r2SCAN predicts that a random alloy of La3Ni3RhGe4 (Immm) has a mixing energy per atom (ΔE_mix) of 9.2 meV/atom, a symmetric Margules parameter W of 0.136 eV per shared site, a ρ of 7.58 g/cm3 and a relative excess volume V^E/V_Vegard of 0.1 %.

r²SCAN+U predicts that a substitutionally disordered alloy of Ni0.75Mn0.25TiO3 (R-3, #148) has a mixing energy per atom (ΔE_mix) of 4.3 meV/atom, a symmetric Margules parameter W of 0.116 eV per shared site, a ρ of 4.95 g/cm3 and a relative excess volume V^E/V_Vegard of 0.0 %.

r²SCAN+U predicts that a random alloy of YTi0.25Fe0.75O3 (Pnma) has a mixing energy per atom (ΔE_mix) of -28.7 meV/atom, a symmetric Margules parameter W of -0.764 eV per shared site, a net spin magnetization of 0.00 μB/atom, a ρ of 5.55 g/cm3 and a relative excess volume V^E/V_Vegard of 0.4 %.

r2SCAN gives a substitutionally disordered alloy of FeCo0.733Si0.267 (Pm-3m, #221) a mixing energy per atom (ΔE_mix) of 78.5 meV/atom, a symmetric Margules parameter W of 0.803 eV per shared site, a net spin magnetization of 2.01 μB/atom, a ρ of 7.79 g/cm3 and a relative excess volume V^E/V_Vegard of 2.5 %.

r2SCAN gives a substitutionally disordered alloy of SrW0.9Mo0.1O4 (I41/a, #88) a mixing energy per atom (ΔE_mix) of 0.0 meV/atom, a symmetric Margules parameter W of 0.002 eV per shared site, a ρ of 6.17 g/cm3 and a relative excess volume V^E/V_Vegard of 0.0 %.

r²SCAN+U predicts that a substitutionally disordered alloy of CaV0.75Fe0.25O3 (Pnma, #62) has a mixing energy per atom (ΔE_mix) of -43.6 meV/atom, a symmetric Margules parameter W of -1.163 eV per shared site, a ρ of 4.28 g/cm3 and a relative excess volume V^E/V_Vegard of 1.2 %.

r2SCAN gives a random alloy of BaSrZnWO6 (Fm-3m) (remark: The cell didn't keep the structure that is given, since the atoms of one kind of site moved 0.11 Å together, so its values are those of a distorted form) a mixing energy per atom (ΔE_mix) of 2.3 meV/atom, a symmetric Margules parameter W of 0.047 eV per shared site, a ρ of 7.30 g/cm3 and a relative excess volume V^E/V_Vegard of 0.0 %.

r²SCAN+rVV10 predicts that a substitutionally disordered alloy of Ca4Bi1.467As0.533O (I4/mmm, #139) has a mixing energy per atom (ΔE_mix) of 8.3 meV/atom, a symmetric Margules parameter W of 0.148 eV per shared site, a ρ of 4.93 g/cm3 and a relative excess volume V^E/V_Vegard of 0.4 %.

r2SCAN predicts that a substitutionally disordered alloy of Ca0.75Tm0.25Ni2Ge2 (I4/mmm, #139) has a mixing energy per atom (ΔE_mix) of 3.0 meV/atom, a symmetric Margules parameter W of 0.081 eV per shared site, a ρ of 6.90 g/cm3 and a relative excess volume V^E/V_Vegard of -0.1 %.

r2SCAN predicts that a substitutionally disordered alloy of Ti0.25Hf0.75CuSn (P63mc, #186) has a mixing energy per atom (ΔE_mix) of 2.3 meV/atom, a symmetric Margules parameter W of 0.037 eV per shared site, a net spin magnetization of 0.00 μB/atom, a ρ of 10.08 g/cm3 and a relative excess volume V^E/V_Vegard of 0.4 %.

r2SCAN gives a substitutionally disordered alloy of In0.867Y0.133N (P63mc, #186) a mixing energy per atom (ΔE_mix) of 25.7 meV/atom, a symmetric Margules parameter W of 0.445 eV per shared site, a ρ of 6.54 g/cm3 and a relative excess volume V^E/V_Vegard of 0.4 %.

r2SCAN gives a random alloy of Cu2Zn0.5Mg0.5SiS4 (Pmn21) a mixing energy per atom (ΔE_mix) of 1.4 meV/atom, a symmetric Margules parameter W of 0.046 eV per shared site, a ρ of 3.73 g/cm3 and a relative excess volume V^E/V_Vegard of 0.0 %.

r2SCAN gives a substitutionally disordered alloy of Sr4Hf0.714Ti2.286O10 (I4/mmm, #139) a mixing energy per atom (ΔE_mix) of 5.3 meV/atom, a symmetric Margules parameter W of 0.167 eV per shared site, a ρ of 5.59 g/cm3 and a relative excess volume V^E/V_Vegard of 0.0 %.

r2SCAN gives a substitutionally disordered alloy of YPd0.762Ni0.238Al (P-62m, #189) a mixing energy per atom (ΔE_mix) of -0.1 meV/atom, a symmetric Margules parameter W of -0.002 eV per shared site, a ρ of 6.00 g/cm3 and a relative excess volume V^E/V_Vegard of 0.2 %.

r2SCAN gives a random alloy of Lu1.75Gd0.25O3 (Ia-3) a mixing energy per atom (ΔE_mix) of 4.2 meV/atom, a symmetric Margules parameter W of 0.096 eV per shared site, a net spin magnetization of 0.00 μB/atom, a ρ of 9.26 g/cm3 and a relative excess volume V^E/V_Vegard of 0.0 %.

r2SCAN predicts that a random alloy of Al4C1.875Si1.125 (P1) (remark: The cell didn't keep the structure that is given, since its atoms moved up to 1.7 Å from their sites and it was strained by 4%, so its values are those of a distorted form) has a mixing energy per atom (ΔE_mix) of 147.6 meV/atom, a symmetric Margules parameter W of 1.469 eV per shared site, a ρ of 2.66 g/cm3 and a relative excess volume V^E/V_Vegard of -0.7 %.

r²SCAN+rVV10 predicts that a substitutionally disordered alloy of HfS0.481Te1.519 (P-3m1, #164) has a mixing energy per atom (ΔE_mix) of 15.9 meV/atom, a symmetric Margules parameter W of 0.131 eV per shared site, a ρ of 7.29 g/cm3 and a relative excess volume V^E/V_Vegard of 2.8 %.

r2SCAN predicts that a substitutionally disordered alloy of Si0.967Sn0.033 (Fd-3m, #227) has a mixing energy per atom (ΔE_mix) of 20.0 meV/atom, a symmetric Margules parameter W of 0.622 eV per shared site, a ρ of 2.51 g/cm3 and a relative excess volume V^E/V_Vegard of -0.1 %.

r²SCAN+rVV10 gives a substitutionally disordered alloy of Ge0.875Pb0.125Se (Pnma, #62) a mixing energy per atom (ΔE_mix) of 8.8 meV/atom, a symmetric Margules parameter W of 0.161 eV per shared site, a ρ of 5.72 g/cm3 and a relative excess volume V^E/V_Vegard of 0.6 %.

r2SCAN predicts that a random alloy of CoFeB (I4/mcm) has a mixing energy per atom (ΔE_mix) of -8.3 meV/atom, a symmetric Margules parameter W of -0.050 eV per shared site, a net spin magnetization of 1.24 μB/atom, a ρ of 7.85 g/cm3 and a relative excess volume V^E/V_Vegard of -0.2 %.

r2SCAN gives a random alloy of Ti0.5Hf0.5B2 (P6/mmm) a mixing energy per atom (ΔE_mix) of 25.3 meV/atom, a symmetric Margules parameter W of 0.304 eV per shared site, a ρ of 8.07 g/cm3 and a relative excess volume V^E/V_Vegard of 0.7 %.

r²SCAN+U gives a substitutionally disordered alloy of LuV0.625Ni0.375O3 (Pnma, #62) a mixing energy per atom (ΔE_mix) of -77.5 meV/atom, a symmetric Margules parameter W of -1.653 eV per shared site, a net spin magnetization of 0.33 μB/atom, a ρ of 8.53 g/cm3 and a relative excess volume V^E/V_Vegard of 0.8 %.

r2SCAN gives a substitutionally disordered alloy of Ni3Si0.25Sn0.75 (Pm-3m, #221) a mixing energy per atom (ΔE_mix) of 19.9 meV/atom, a symmetric Margules parameter W of 0.424 eV per shared site, a ρ of 9.40 g/cm3 and a relative excess volume V^E/V_Vegard of 0.4 %.

r2SCAN predicts that a random alloy of Ba1.8Sr0.2CuO3 (Immm) has a mixing energy per atom (ΔE_mix) of 6.2 meV/atom, a symmetric Margules parameter W of 0.206 eV per shared site, a net spin magnetization of 0.00 μB/atom, a ρ of 6.21 g/cm3 and a relative excess volume V^E/V_Vegard of 0.1 %.